Zn2P2O7 [P2_1/c]; DFT-r2SCAN; formation energy: -2.2 eV per atom; vs experimental value: Zn2P2O7 (C2/c): formation enthalpy -600 kcal/mol (single crystal, 298.15 K)
Ba5Hf4O13 [I4/mmm], +1% uniaxial strain along [001]; DFT-HSE06; calculated band gap: 5.2 eV